{"formula": "MnCoFe2 intermetallic", "sg": "P4/mmm", "case": "1/1 superlattice", "xc": "GGA-PBEsol", "density [g/cm³]": 8.665, "mean distance to the nearest neighbour [Å]": 2.411, "lattice constant a [Å]": 2.768, "lattice constant c [Å]": 5.642, "mean distance from Co to its 8 nearest neighbours [Å]": 2.416, "mean distance from Mn to its 8 nearest neighbours [Å]": 2.409}
{"formula": "gadolinium dysprosium hydride GdDyH6", "sg": "P-6m2", "case": "1/1 superlattice", "xc": "OFR2", "density of states within about 0.4 eV of the Fermi level [states/eV per atom]": 0.547, "spin polarisation near the Fermi level [%]": -91.45, "largest spin moment on one atom [μB]": 6.654}
{"formula": "SnAu", "sg": "P6/mmm", "case": "1 + 1 superlattice", "xc": "HSE", "calculated band gap [eV]": 0.00, "measured": "SnAu (B8_1, P63/mmc): band gap 0 eV (a metal, no gap)"}
{"formula": "ZrScAl intermetallic", "sg": "P3m1", "case": "2/2 superlattice", "xc": "LDA", "density of states within about 0.4 eV of the Fermi level [states/eV per atom]": 1.075}
{"formula": "barium copper oxide Ba2CuO3", "sg": "Immm", "xc": "r²SCAN", "lattice constant a [Å]": 3.801, "lattice constant b [Å]": 4.117, "lattice constant c [Å]": 13.05, "density [g/cm³]": 6.281, "mean distance to the nearest neighbour [Å]": 2.195, "mean distance from Ba to its 7 nearest neighbours [Å]": 2.756}
{"formula": "barium gold arsenide BaAuAs", "sg": "P63/mmc", "xc": "GGA-PBEsol", "energy of formation [eV/atom]": -0.93}
{"formula": "BSe (boron monoselenide)", "case": "nanosheet, double layer, interlayer rotation 180°, Se–Se eclipsed across the interface", "xc": "N12-SX", "calculated smallest direct gap [eV]": 4.087}
{"formula": "barium scandium nitride BaScN3", "sg": "Pm-3m", "xc": "PET-MAD-S 1.6 (machine-learned potential)", "energy of formation [eV/atom]": -0.13}
{"formula": "MgZr2 intermetallic", "sg": "R-3m", "xc": "PET-MAD-S 1.6 (machine-learned potential)", "volume [Å³/atom]": 23.6}
{"formula": "Ta2VMn intermetallic", "sg": "P4/mmm", "xc": "revTPSS", "remark": "doubtful: it includes the strain energy of another functional's geometry", "energy of formation [eV/atom]": -0.14}
{"formula": "CdPbZr6 intermetallic", "sg": "P4/nmm", "case": "2/2 superlattice", "xc": "r²SCAN", "density [g/cm³]": 7.940, "mean distance to the nearest neighbour [Å]": 3.090, "lattice constant a [Å]": 4.369, "lattice constant c [Å]": 18.99, "mean distance from Cd to its 12 nearest neighbours [Å]": 3.155, "mean distance from Pb to its 12 nearest neighbours [Å]": 3.207}
{"formula": "yttrium tantalum sulfide YTaS4", "sg": "P2/m", "xc": "HSE06+D3", "lattice constant a [Å]": 5.921, "lattice constant b [Å]": 3.639, "lattice constant c [Å]": 6.524, "density [g/cm³]": 4.704, "mean distance to the nearest neighbour [Å]": 2.479, "β of the conventional cell [°]": 91.08}
{"formula": "Ti2CdAu", "sg": "P21/m", "case": "2 + 2 superlattice", "xc": "MACE-MPA-0 (machine-learned potential)", "bulk modulus [GPa]": 118}
{"formula": "molybdenum aluminum nitride Mo2AlN", "sg": "P-6m2", "xc": "PBEsol+DMFT", "largest lasting moment of a d shell in the paramagnet [μB]": 0.121, "largest instantaneous moment of a d shell [μB]": 1.744, "mass enhancement of the quasiparticles": 1.144}
{"formula": "Ag1 Cd1 Cu1 Se4 Sn1", "sg": "I-4", "xc": "MACE-MPA-0 (machine-learned potential)", "elastic constant C44 [GPa]": 19.69, "Poisson's ratio (Hill average)": 0.361, "longitudinal speed of sound in a polycrystal [km/s]": 3.380, "transverse speed of sound in a polycrystal [km/s]": 1.576, "elastic Debye temperature [K]": 175.7}
{"formula": "Sc4Au2TlCd intermetallic", "sg": "P4/mmm", "case": "2/2 superlattice", "xc": "GGA-PBEsol", "density of states within about 0.4 eV of the Fermi level [states/eV per atom]": 0.897}